Calculated properties

Task: estimate the HSE result for K₆AsBi (No. 187) (+0.5% biaxial strain in the (10-10) plane).
Answer: volume 42 Å³/atom